Compound, Symmetry, System, Functional, Calculated E_gap [eV], experimental value
WRh2Al, #123, "(100) biaxial strain, ε = +2%", hybrid DFT (HSE06), 0.00, -
Ba2PtHgN, #123, -, r2SCAN+SOC, 0.00, -
PtCoAl, #194, -, hybrid DFT (HSE06), 0.00, -
ScNb2Al4, #139, -, HISS, 0.00, -
Nb2VS2Se4, #156, -, mBEEF, 0.00, -
B19 MoPt, -, "(001) biaxial strain, ε∥ = +3%, ε⊥ = 0", DFT (r2SCAN), 0.00, -
gamma-tellurium dioxide, #19, -, DD-r2SCANH, 5.09, "TeO2 (α, P41212): optical gap = 3.75 eV"
Ba6InBiSb, #174, -, HSE12s, 0.00, -
CsSbTe2, #160, -, TASK, 1.24, -
MoSiGe, P3212, "+1.5% biaxial strain in the (11-20) plane, other dimensions held", hybrid DFT (HSE06), 0.52, -
PdGeS, Pca21, -, hybrid DFT (HSE06), 0.53, -
ordered LaNi2Ga0.5Al1.5, #115, -, hybrid DFT (HSE06), 0.00, -